Formula	Case	Method	Remark	Result
H-terminated diamond(111), one H per top-layer C atom	etch step (*C)3CH + HCl(g) → (*C)3CCl + H2(g) (HCl replacing H), 0.88 nm² surface cell	transition-state theory on HSE06-D3(BJ)//r2SCAN+rVV10	r2SCAN+rVV10 missed its lab check on barriers; the saddle may be that of another motion	log10 of the rate of crossing the barrier in s⁻¹ (from the gas at 1 Torr, per free site, 25 °C) -43.3; log10 of the rate of crossing the barrier in s⁻¹ (from the gas at 1 Torr, per free site, 250 °C) -22.6; log10 of the rate of crossing the barrier in s⁻¹ (from the gas at 1 Torr, per free site, 600 °C) -11.3; log10 of the rate constant of crossing the barrier in s⁻¹ (from the adsorbed state, 25 °C) -37.7; log10 of the rate constant of crossing the barrier in s⁻¹ (from the adsorbed state, 250 °C) -16.2
monolayer MoSe2	etch step ClF3(g) → ClF2 (near the surface, with no covalent bond to it) + F (on 1 Se), where the ClF2 is held as an anion (ClF3 breaking its Cl-F bond), 1.51 nm² surface cell	transition-state theory on HSE06-D3(BJ)//r2SCAN+rVV10	not checked against measurements	log10 of the rate of crossing the barrier in s⁻¹ (from the gas at 1 Torr, per free site, 25 °C) 0.2; log10 of the rate of crossing the barrier in s⁻¹ (from the gas at 1 Torr, per free site, 250 °C) 1.1; log10 of the rate of crossing the barrier in s⁻¹ (from the gas at 1 Torr, per free site, 600 °C) 1.8; log10 of the rate constant of crossing the barrier in s⁻¹ (from the adsorbed state, 25 °C) 6.0; log10 of the rate constant of crossing the barrier in s⁻¹ (from the adsorbed state, 250 °C) 8.9; log10 of the rate constant of crossing the barrier in s⁻¹ (from the adsorbed state, 600 °C) 10.5
bare InP(110) surface	reaction N2H4 → NHNH2* + H* (dissociative adsorption), 1.47 nm² surface cell	transition-state theory on HSE06-D3(BJ)//r2SCAN+rVV10	r2SCAN+rVV10 missed its lab check on barriers	log10 of the rate of crossing the barrier in s⁻¹ (from the gas at 1 Torr, per free site, 400 °C) -0.6; log10 of the rate constant of crossing the barrier in s⁻¹ (from the adsorbed state, 100 °C) -8.2; log10 of the rate constant of crossing the barrier in s⁻¹ (from the adsorbed state, 200 °C) -4.0; log10 of the rate constant of crossing the barrier in s⁻¹ (from the adsorbed state, 300 °C) -1.2; log10 of the rate constant of crossing the barrier in s⁻¹ (from the adsorbed state, 400 °C) 0.7
AlN(10-10), with one NH2 on each top Al and one H on each top N	reaction NH2* + H2O2 → OOH* + NH3 (surface group's replacement), 0.93 nm² cell	transition-state theory on HSE06-D3(BJ)//r2SCAN+rVV10	not checked against measurements; other bonds change too	log10 of the rate of crossing the barrier in s⁻¹ (from the gas at 1 Torr, per free site, 100 °C) -1.7; log10 of the rate of crossing the barrier in s⁻¹ (from the gas at 1 Torr, per free site, 200 °C) -1.2; log10 of the rate of crossing the barrier in s⁻¹ (from the gas at 1 Torr, per free site, 300 °C) -0.9; log10 of the rate of crossing the barrier in s⁻¹ (from the gas at 1 Torr, per free site, 400 °C) -0.7; log10 of the rate constant of crossing the barrier in s⁻¹ (from the adsorbed state, 100 °C) 0.2; log10 of the rate constant of crossing the barrier in s⁻¹ (from the adsorbed state, 200 °C) 2.7
otherwise H-terminated InN(0001)	reaction H2O(g) + C2H5* → OH* + C2H6(g) (exchange with a surface group; the molecule's H atom bonds to the surface group's C atom, and the rest of the molecule stays on the surface) at a surface In atom, θ_H = 0.75 ML, neighbouring In site occupied by H, cell area 1.30 nm²	transition-state theory on HSE06-D3(BJ)//r2SCAN+rVV10	not checked against measurements	log10 of the rate of crossing the barrier in s⁻¹ (from the gas at 1 Torr, per free site, 400 °C) 3.8; log10 of the rate of crossing the barrier in s⁻¹ (from the gas at 1 Torr, per free site, 550 °C) 3.6; log10 of the rate of crossing the barrier in s⁻¹ (from the gas at 1 Torr, per free site, 700 °C) 3.5; log10 of the rate constant of crossing the barrier in s⁻¹ (from the adsorbed state, 400 °C) 6.3; log10 of the rate constant of crossing the barrier in s⁻¹ (from the adsorbed state, 550 °C) 7.4; log10 of the rate constant of crossing the barrier in s⁻¹ (from the adsorbed state, 700 °C) 8.2
AlSb (110) surface, otherwise clean	reaction PH3(g) + CH3* → PH2* + CH4(g) (exchange with a surface group; the molecule's H atom bonds to the surface group's C atom, and the rest of the molecule stays on the surface) at a surface Al atom, Sb-H at a neighbouring site, 1.61 nm² periodic surface cell	transition-state theory on ωB97M-V//r2SCAN+rVV10	not checked against measurements; the barrier may be largely the molecule's release from another site	log10 of the rate of crossing the barrier in s⁻¹ (from the gas at 1 Torr, per free site, 400 °C) -2.0; log10 of the rate of crossing the barrier in s⁻¹ (from the gas at 1 Torr, per free site, 550 °C) -1.3; log10 of the rate of crossing the barrier in s⁻¹ (from the gas at 1 Torr, per free site, 700 °C) -0.8; log10 of the rate constant of crossing the barrier in s⁻¹ (from the adsorbed state, 400 °C) 0.9; log10 of the rate constant of crossing the barrier in s⁻¹ (from the adsorbed state, 550 °C) 2.9; log10 of the rate constant of crossing the barrier in s⁻¹ (from the adsorbed state, 700 °C) 4.2
slab of Ge(111) whose top-layer atoms are each capped with one H	etch step (*Ge)SiF3 + H2O(g) → *GeH + SiF3(OH)(g) (H2O breaking the last Si-Ge back bond), 1.25 nm² surface cell	transition-state theory on RPBE//r2SCAN+rVV10	r2SCAN+rVV10 missed its lab check on barriers	log10 of the rate of crossing the barrier in s⁻¹ (from the gas at 1 Torr, per free site, 25 °C) -21.9; log10 of the rate of crossing the barrier in s⁻¹ (from the gas at 1 Torr, per free site, 250 °C) -11.5; log10 of the rate of crossing the barrier in s⁻¹ (from the gas at 1 Torr, per free site, 600 °C) -5.8
bare rutile SnO₂(110) slab	etch step PF3(g) → F (on 1 Sn) + PF2 (on 1 O and 1 Sn) (PF3 breaking its P-F bond), 1.29 nm² surface cell	transition-state theory on HSE06-D3(BJ)//r2SCAN+rVV10	not checked against measurements; sensitive to the slab's thickness	log10 of the rate of crossing the barrier in s⁻¹ (from the gas at 1 Torr, per free site, 250 °C) 3.5; log10 of the rate of crossing the barrier in s⁻¹ (from the gas at 1 Torr, per free site, 600 °C) 2.7; log10 of the rate constant of crossing the barrier in s⁻¹ (from the adsorbed state, 25 °C) 5.8; log10 of the rate constant of crossing the barrier in s⁻¹ (from the adsorbed state, 250 °C) 8.6; log10 of the rate constant of crossing the barrier in s⁻¹ (from the adsorbed state, 600 °C) 10.0
amorphous InGaZnO₄ with a surface OH concentration of 6.9 per nm²	reaction O-SiH2I* + H2O → O-SiH2(OH)* + HI (co-reactant's ligand exchange; following O-H* + SiH2I2 → O-SiH2I* + HI; the grafted Si is bonded to one O of the surface), 1.16 nm² surface cell	transition-state theory on RPBE//r2SCAN+rVV10	r2SCAN+rVV10 missed its lab check on barriers; a higher saddle may lie on the way; a lower path may exist; one patch of a glass that a learned potential made	log10 of the rate of crossing the barrier in s⁻¹ (from the gas at 1 Torr, per free site, 200 °C) -4.0; log10 of the rate of crossing the barrier in s⁻¹ (from the gas at 1 Torr, per free site, 300 °C) -3.1; log10 of the rate of crossing the barrier in s⁻¹ (from the gas at 1 Torr, per free site, 400 °C) -2.5
amorphous SiO₂ with a surface F coverage of 4.1 nm⁻²	etch step (*O)SiF3 + COF2(g) → *OCOF + SiF4(g) (COF2 breaking the last Si-O back bond; once the site has reacted with 2 HF), reacting Si initially has nearest neighbors F at 1.56, 1.57 and 1.57 Å and O at 1.60 Å and loses its bond to the one at 1.60 Å, 1.45 nm² cell	transition-state theory on r2SCAN+rVV10	this method missed its lab check on barriers; one patch of a glass that a learned potential made; one site of one small amorphous model; the surface is metastable, as it has a lower form	log10 of the rate of crossing the barrier in s⁻¹ (from the gas at 1 Torr, per free site, 25 °C) -31.5; log10 of the rate of crossing the barrier in s⁻¹ (from the gas at 1 Torr, per free site, 250 °C) -18.2; log10 of the rate of crossing the barrier in s⁻¹ (from the gas at 1 Torr, per free site, 600 °C) -11.0; log10 of the rate constant of crossing the barrier in s⁻¹ (from the adsorbed state, 25 °C) -25.9; log10 of the rate constant of crossing the barrier in s⁻¹ (from the adsorbed state, 250 °C) -10.5; log10 of the rate constant of crossing the barrier in s⁻¹ (from the adsorbed state, 600 °C) -2.3
Si0.5Ge0.5(100)-(2×1), with one H on each dimer atom	reaction Si-H* + SiCl4 → Si-SiCl3* + HCl (ligand exchange on a hydrogen-ended surface), 1.22 nm² cell	transition-state theory on HSE06-D3(BJ)//r2SCAN+rVV10	not checked against measurements; one random arrangement of the alloy	log10 of the rate of crossing the barrier in s⁻¹ (from the gas at 1 Torr, per free site, 100 °C) -17.9; log10 of the rate of crossing the barrier in s⁻¹ (from the gas at 1 Torr, per free site, 200 °C) -13.6; log10 of the rate of crossing the barrier in s⁻¹ (from the gas at 1 Torr, per free site, 300 °C) -10.8; log10 of the rate of crossing the barrier in s⁻¹ (from the gas at 1 Torr, per free site, 400 °C) -8.8; log10 of the rate constant of crossing the barrier in s⁻¹ (from the adsorbed state, 100 °C) -12.4; log10 of the rate constant of crossing the barrier in s⁻¹ (from the adsorbed state, 200 °C) -7.1
bare GaP(110) surface	etch step CF4(g) → CF3 (near the surface, with no covalent bond to it) + F (on 1 Ga) (CF4 breaking its C-F bond), 1.25 nm² surface cell	transition-state theory on rev-vdW-DF2//r2SCAN+rVV10	not checked against measurements; a spin crossing wasn't calculated	log10 of the rate of crossing the barrier in s⁻¹ (from the gas at 1 Torr, per free site, 25 °C) -26.1; log10 of the rate of crossing the barrier in s⁻¹ (from the gas at 1 Torr, per free site, 250 °C) -13.1; log10 of the rate of crossing the barrier in s⁻¹ (from the gas at 1 Torr, per free site, 600 °C) -6.0; log10 of the rate constant of crossing the barrier in s⁻¹ (from the adsorbed state, 25 °C) -18.2; log10 of the rate constant of crossing the barrier in s⁻¹ (from the adsorbed state, 250 °C) -4.6
a-Si₃N₄ with coverages of 4.3 nm⁻² for F and 4.3 nm⁻² for NH	etch step (*N)2SiF2 + ClF3(g) → (*N)SiF3 + *N(ClF2) (ClF3 breaking the Si-N back bond; once the site has reacted with 1 HF), Si center, neighbors before reaction F (1.58 Å), F (1.58 Å), N (1.72 Å) and N (1.74 Å), scission of the 1.72 Å bond, 1.16 nm² cell	transition-state theory on RPBE//r2SCAN+rVV10	r2SCAN+rVV10 missed its lab check on barriers; a lower path may exist; its edge-sharing tetrahedra may be unusually reactive; one patch of a glass that a learned potential made; one site of one small amorphous model; the surface is metastable, as it has a lower form	log10 of the rate of crossing the barrier in s⁻¹ (from the gas at 1 Torr, per free site, 25 °C) -11.4; log10 of the rate of crossing the barrier in s⁻¹ (from the gas at 1 Torr, per free site, 250 °C) -5.4; log10 of the rate of crossing the barrier in s⁻¹ (from the gas at 1 Torr, per free site, 600 °C) -2.0
hydroxylated beta-Ga₂O₃ (010) surface with 5.8 terminal and 5.8 bridging OH groups per square nanometre	reaction O-Sn(OMe)3* + H2O → O-Sn(OH)(OMe)2* + MeOH (co-reactant's ligand exchange; following O-H* + Sn(OMe)4 → O-Sn(OMe)3* + MeOH; the grafted Sn is bonded to two O and one OH of the surface), 1.37 nm² surface cell	transition-state theory on ωB97M-V//r2SCAN+rVV10	r2SCAN+rVV10 missed its lab check on barriers	log10 of the rate of crossing the barrier in s⁻¹ (from the gas at 1 Torr, per free site, 100 °C) -6.5; log10 of the rate of crossing the barrier in s⁻¹ (from the gas at 1 Torr, per free site, 200 °C) -4.8; log10 of the rate of crossing the barrier in s⁻¹ (from the gas at 1 Torr, per free site, 300 °C) -3.7; log10 of the rate of crossing the barrier in s⁻¹ (from the gas at 1 Torr, per free site, 400 °C) -2.9; log10 of the rate constant of crossing the barrier in s⁻¹ (from the adsorbed state, 100 °C) -3.7; log10 of the rate constant of crossing the barrier in s⁻¹ (from the adsorbed state, 200 °C) -0.3
adsorbate-free Si(001)-(2×1)	reaction Si4H10(g) → Si2H5* + Si2H5* (dissociative adsorption; the two halves go to the two atoms of one dimer) at whichever two nearby dimer atoms give the lowest path (bare Si and bare Si), 2.36 nm² surface cell	transition-state theory on r2SCAN+rVV10	this method missed its lab check on barriers	log10 of the rate of crossing the barrier in s⁻¹ (from the gas at 1 Torr, per free site, 400 °C) 3.0; log10 of the rate of crossing the barrier in s⁻¹ (from the gas at 1 Torr, per free site, 600 °C) 2.1; log10 of the rate of crossing the barrier in s⁻¹ (from the gas at 1 Torr, per free site, 800 °C) 1.6; log10 of the rate of crossing the barrier in s⁻¹ (from the gas at 1 Torr, per free site, 1000 °C) 1.3; log10 of the rate constant of crossing the barrier in s⁻¹ (from the adsorbed state, 400 °C) 9.4; log10 of the rate constant of crossing the barrier in s⁻¹ (from the adsorbed state, 600 °C) 10.1
GaN (101̄0) surface, otherwise clean	reaction NH3(g) + Cl* → NH2* + HCl(g) (exchange with a surface group; the molecule's H atom bonds to the surface group's Cl atom, and the rest of the molecule stays on the surface) at a surface Ga atom, N-H at a neighbouring site, 1.32 nm² periodic surface cell	transition-state theory on rev-vdW-DF2//r2SCAN+rVV10	not checked against measurements; a higher saddle may lie on the way; the barrier may be largely the molecule's release from another site; the products lie above the transition state	log10 of the rate of crossing the barrier in s⁻¹ (from the gas at 1 Torr, per free site, 700 °C) -2.4; log10 of the rate of crossing the barrier in s⁻¹ (from the gas at 1 Torr, per free site, 900 °C) -1.5; log10 of the rate of crossing the barrier in s⁻¹ (from the gas at 1 Torr, per free site, 1100 °C) -0.8; log10 of the rate constant of crossing the barrier in s⁻¹ (from the adsorbed state, 700 °C) 0.3; log10 of the rate constant of crossing the barrier in s⁻¹ (from the adsorbed state, 900 °C) 2.6; log10 of the rate constant of crossing the barrier in s⁻¹ (from the adsorbed state, 1100 °C) 4.3
adsorbate-free GaAs(110)	reaction Si2H6(g) → SiH3* + SiH3* (dissociative adsorption; SiH3 goes to the Ga atom and SiH3 to the As atom) at two bonded surface atoms (bare Ga and bare As), 1.35 nm² surface cell	transition-state theory on r2SCAN+rVV10	this method missed its lab check on barriers	log10 of the rate of crossing the barrier in s⁻¹ (from the gas at 1 Torr, per free site, 400 °C) -4.6; log10 of the rate of crossing the barrier in s⁻¹ (from the gas at 1 Torr, per free site, 550 °C) -3.4; log10 of the rate of crossing the barrier in s⁻¹ (from the gas at 1 Torr, per free site, 700 °C) -2.6; log10 of the rate constant of crossing the barrier in s⁻¹ (from the adsorbed state, 400 °C) 2.8; log10 of the rate constant of crossing the barrier in s⁻¹ (from the adsorbed state, 550 °C) 4.5; log10 of the rate constant of crossing the barrier in s⁻¹ (from the adsorbed state, 700 °C) 5.6
bare NiO(100)	etch step NF3(g) → F (on 1 Ni) + NF2 (on 1 Ni) (NF3 breaking its N-F bond), 1.38 nm² cell	transition-state theory on r2SCAN+rVV10	not checked against measurements; a spin crossing wasn't calculated; no Hubbard U	log10 of the rate of crossing the barrier in s⁻¹ (from the gas at 1 Torr, per free site, 250 °C) 3.9; log10 of the rate of crossing the barrier in s⁻¹ (from the gas at 1 Torr, per free site, 600 °C) 3.4; log10 of the rate constant of crossing the barrier in s⁻¹ (from the adsorbed state, 25 °C) 8.1; log10 of the rate constant of crossing the barrier in s⁻¹ (from the adsorbed state, 250 °C) 10.2; log10 of the rate constant of crossing the barrier in s⁻¹ (from the adsorbed state, 600 °C) 11.3
β-ZrF4(-111)	ligand transfer F* + AlCl2(CH3) → Cl* + AlFCl(CH3), which hands Cl to a top Zr atom (originally bonded to 6 F), 1.80 nm² cell	transition-state theory on RPBE//r2SCAN+rVV10	r2SCAN+rVV10 missed its lab check on barriers; a higher saddle may lie on the way	log10 of the rate of crossing the barrier in s⁻¹ (from the gas at 1 Torr, per free site, 350 °C) -3.4
fluorinated ZnO(101̄0) in the wurtzite structure, 11.9×10¹⁴ F/cm²	ligand transfer F* + SiF2Cl2 → Cl* + SiF3Cl, which hands Cl to a top Zn atom (originally bonded to 4 F and 1 O), 1.34 nm² surface cell	transition-state theory on r2SCAN+rVV10	this method missed its lab check on barriers; the surface is metastable, as it has a lower form	log10 of the rate of crossing the barrier in s⁻¹ (from the gas at 1 Torr, per free site, 150 °C) 1.0; log10 of the rate of crossing the barrier in s⁻¹ (from the gas at 1 Torr, per free site, 250 °C) 0.9; log10 of the rate of crossing the barrier in s⁻¹ (from the gas at 1 Torr, per free site, 350 °C) 0.9; log10 of the rate constant of crossing the barrier in s⁻¹ (from the adsorbed state, 150 °C) 7.1; log10 of the rate constant of crossing the barrier in s⁻¹ (from the adsorbed state, 250 °C) 8.0; log10 of the rate constant of crossing the barrier in s⁻¹ (from the adsorbed state, 350 °C) 8.6
InSb (110) surface, otherwise clean	reaction H2(g) + CH3* → H* + CH4(g) (exchange with a surface group; the molecule's H atom bonds to the surface group's C atom, and the rest of the molecule stays on the surface) at a surface In atom, Sb-H at a neighbouring site, 1.80 nm² periodic surface cell	transition-state theory on RPBE//r2SCAN+rVV10	not checked against measurements	log10 of the rate of crossing the barrier in s⁻¹ (from the gas at 1 Torr, per free site, 300 °C) -10.0; log10 of the rate of crossing the barrier in s⁻¹ (from the gas at 1 Torr, per free site, 400 °C) -8.1; log10 of the rate of crossing the barrier in s⁻¹ (from the gas at 1 Torr, per free site, 500 °C) -6.6
Si₂N₂O (amorphous, surface groups per nm²: 1.7 NH₂, 3.4 OH, 3.4 NH)	etch step (*N)(*O)2SiF + HF(g) → (*N)(*O)SiF2 + *OH (HF breaking the Si-O back bond, with a neighbouring group of the surface as the proton's relay), Si site, starting neighbours F 1.59 Å, O 1.62 Å, O 1.62 Å, N 1.70 Å, the 1.62 Å bond breaks, 1.18 nm² surface cell	transition-state theory on HSE06-D3(BJ)//r2SCAN+rVV10	r2SCAN+rVV10 missed its lab check on barriers; its edge-sharing tetrahedra may be unusually reactive; one patch of a glass that a learned potential made; one site of one small amorphous model; the saddle may be that of another motion; the surface is metastable, as it has a lower form	log10 of the rate of crossing the barrier in s⁻¹ (from the gas at 1 Torr, per free site, 250 °C) -9.9; log10 of the rate of crossing the barrier in s⁻¹ (from the gas at 1 Torr, per free site, 600 °C) -4.8; log10 of the rate constant of crossing the barrier in s⁻¹ (from the adsorbed state, 25 °C) -21.6; log10 of the rate constant of crossing the barrier in s⁻¹ (from the adsorbed state, 250 °C) -6.7; log10 of the rate constant of crossing the barrier in s⁻¹ (from the adsorbed state, 600 °C) 1.2
bixbyite In₂O₃(111) with a bridging hydroxyl coverage of 3.4 OH/nm²	reaction OH* + NH3 → NH2* + H2O (surface group's replacement), 1.78 nm² surface cell	transition-state theory on r2SCAN+rVV10	not checked against measurements; the barrier may be largely the molecule's release from another site; the products lie above the transition state	log10 of the rate of crossing the barrier in s⁻¹ (from the gas at 1 Torr, per free site, 300 °C) 2.2; log10 of the rate of crossing the barrier in s⁻¹ (from the gas at 1 Torr, per free site, 400 °C) 2.2; log10 of the rate constant of crossing the barrier in s⁻¹ (from the adsorbed state, 100 °C) -0.7; log10 of the rate constant of crossing the barrier in s⁻¹ (from the adsorbed state, 200 °C) 2.2; log10 of the rate constant of crossing the barrier in s⁻¹ (from the adsorbed state, 300 °C) 4.0; log10 of the rate constant of crossing the barrier in s⁻¹ (from the adsorbed state, 400 °C) 5.3
H-covered 3C-SiC(001)-2×1	reaction SiH4(g) + H* → SiH3* + H2(g) (exchange with a surface group; the molecule's Si atom gives one of its own H atoms to the leaving group, and takes the surface's) at a surface Si atom, 1.52 nm² cell	transition-state theory on rev-vdW-DF2//r2SCAN+rVV10	not checked against measurements	log10 of the rate of crossing the barrier in s⁻¹ (from the gas at 1 Torr, per free site, 1100 °C) -1.8; log10 of the rate of crossing the barrier in s⁻¹ (from the gas at 1 Torr, per free site, 1350 °C) -0.5; log10 of the rate of crossing the barrier in s⁻¹ (from the gas at 1 Torr, per free site, 1600 °C) 0.5
a-Al₂O₃ with 7.2 F/nm²	ligand transfer F* + HI → I* + HF, which hands I to a top Al atom (originally bonded to 2 O and 2 F), 1.11 nm² surface cell	transition-state theory on r2SCAN+rVV10	this method missed its lab check on barriers; a lower path may exist; one patch of a glass that a learned potential made; the barrier may be largely the molecule's release from another site; the surface is metastable, as it has a lower form	log10 of the rate of crossing the barrier in s⁻¹ (from the gas at 1 Torr, per free site, 150 °C) -1.0; log10 of the rate of crossing the barrier in s⁻¹ (from the gas at 1 Torr, per free site, 250 °C) -0.3; log10 of the rate of crossing the barrier in s⁻¹ (from the gas at 1 Torr, per free site, 350 °C) 0.1; log10 of the rate constant of crossing the barrier in s⁻¹ (from the adsorbed state, 150 °C) 2.8; log10 of the rate constant of crossing the barrier in s⁻¹ (from the adsorbed state, 250 °C) 4.6; log10 of the rate constant of crossing the barrier in s⁻¹ (from the adsorbed state, 350 °C) 5.8
anatase TiO₂(001) fluorinated with 4.7 terminal F nm⁻²	etch step HCl(g) → Cl (on 1 Ti) + H (on 1 O), with the surface's Ti-F formed (HCl splitting its H-Cl bond, starting over Ti and O), 1.28 nm² surface cell	transition-state theory on r2SCAN+rVV10	not checked against measurements	log10 of the rate of crossing the barrier in s⁻¹ (from the gas at 1 Torr, per free site, 250 °C) 4.2; log10 of the rate of crossing the barrier in s⁻¹ (from the gas at 1 Torr, per free site, 600 °C) 3.9; log10 of the rate constant of crossing the barrier in s⁻¹ (from the adsorbed state, 25 °C) 10.8; log10 of the rate constant of crossing the barrier in s⁻¹ (from the adsorbed state, 250 °C) 11.7; log10 of the rate constant of crossing the barrier in s⁻¹ (from the adsorbed state, 600 °C) 12.1
GaSb (110) surface, otherwise clean	reaction PH3(g) + Cl* → PH2* + HCl(g) (exchange with a surface group; the molecule's H atom bonds to the surface group's Cl atom, and the rest of the molecule stays on the surface) at a surface Ga atom, Sb-H at a neighbouring site, 1.58 nm² periodic surface cell	transition-state theory on HSE06-D3(BJ)//r2SCAN+rVV10	not checked against measurements; the products lie above the transition state; the saddle may be that of another motion	log10 of the rate of crossing the barrier in s⁻¹ (from the gas at 1 Torr, per free site, 400 °C) 2.5; log10 of the rate of crossing the barrier in s⁻¹ (from the gas at 1 Torr, per free site, 550 °C) 2.7; log10 of the rate of crossing the barrier in s⁻¹ (from the gas at 1 Torr, per free site, 700 °C) 2.8; log10 of the rate constant of crossing the barrier in s⁻¹ (from the adsorbed state, 400 °C) 4.9; log10 of the rate constant of crossing the barrier in s⁻¹ (from the adsorbed state, 550 °C) 6.4; log10 of the rate constant of crossing the barrier in s⁻¹ (from the adsorbed state, 700 °C) 7.5
otherwise H-passivated Ge(001)-2×1 surface	reaction SiCl4(g) → SiCl3* + Cl* (dissociative adsorption; SiCl3 goes to the Ge atom and Cl to the Sn atom) at neighbouring atoms of two dimers in one row (bare Ge and bare Sn), 2.56 nm² surface cell	transition-state theory on r2SCAN+rVV10	this method missed its lab check on barriers; a lower path may exist	log10 of the rate of crossing the barrier in s⁻¹ (from the gas at 1 Torr, per free site, 300 °C) 0.2; log10 of the rate of crossing the barrier in s⁻¹ (from the gas at 1 Torr, per free site, 400 °C) 0.4; log10 of the rate of crossing the barrier in s⁻¹ (from the gas at 1 Torr, per free site, 500 °C) 0.6; log10 of the rate constant of crossing the barrier in s⁻¹ (from the adsorbed state, 300 °C) 7.6; log10 of the rate constant of crossing the barrier in s⁻¹ (from the adsorbed state, 400 °C) 8.2; log10 of the rate constant of crossing the barrier in s⁻¹ (from the adsorbed state, 500 °C) 8.7
CdF₂ (111)	ligand transfer F* + SiHCl(CH3)2 → Cl* + SiHF(CH3)2, which hands Cl to a top Cd atom (originally bonded to 7 F), 1.50 nm² surface cell	transition-state theory on rev-vdW-DF2//r2SCAN+rVV10	r2SCAN+rVV10 missed its lab check on barriers	log10 of the rate of crossing the barrier in s⁻¹ (from the gas at 1 Torr, per free site, 150 °C) 1.7; log10 of the rate of crossing the barrier in s⁻¹ (from the gas at 1 Torr, per free site, 250 °C) 1.6; log10 of the rate of crossing the barrier in s⁻¹ (from the gas at 1 Torr, per free site, 350 °C) 1.5; log10 of the rate constant of crossing the barrier in s⁻¹ (from the adsorbed state, 150 °C) 8.8; log10 of the rate constant of crossing the barrier in s⁻¹ (from the adsorbed state, 250 °C) 9.4; log10 of the rate constant of crossing the barrier in s⁻¹ (from the adsorbed state, 350 °C) 9.8
otherwise clean (001) surface of InAs in the β2(2×4) structure	reaction H2(g) + Cl* → H* + HCl(g) (exchange with a surface group; the molecule's H atom bonds to the surface group's Cl atom, and the rest of the molecule stays on the surface) at a surface In atom at the trench's edge, As-H at a neighbouring site, 2.96 nm² periodic surface cell	transition-state theory on RPBE//r2SCAN+rVV10	not checked against measurements	log10 of the rate of crossing the barrier in s⁻¹ (from the gas at 1 Torr, per free site, 400 °C) -7.1; log10 of the rate of crossing the barrier in s⁻¹ (from the gas at 1 Torr, per free site, 550 °C) -5.2; log10 of the rate of crossing the barrier in s⁻¹ (from the gas at 1 Torr, per free site, 700 °C) -3.9
F-covered monoclinic ZrO₂(1̄11), 18.0 F atoms/nm²	ligand transfer F* + B(CH3)3 → CH3* + BF(CH3)2, which hands CH3 to a top Zr atom (originally bonded to 5 F and 3 O), 1.33 nm² surface cell	transition-state theory on r2SCAN+rVV10	this method missed its lab check on barriers; the starting site has a lower form; the surface is metastable, as it has a lower form	log10 of the rate of crossing the barrier in s⁻¹ (from the gas at 1 Torr, per free site, 150 °C) -11.8; log10 of the rate of crossing the barrier in s⁻¹ (from the gas at 1 Torr, per free site, 250 °C) -9.7; log10 of the rate of crossing the barrier in s⁻¹ (from the gas at 1 Torr, per free site, 350 °C) -8.2; log10 of the rate constant of crossing the barrier in s⁻¹ (from the adsorbed state, 150 °C) -4.9; log10 of the rate constant of crossing the barrier in s⁻¹ (from the adsorbed state, 250 °C) -2.0; log10 of the rate constant of crossing the barrier in s⁻¹ (from the adsorbed state, 350 °C) 0.0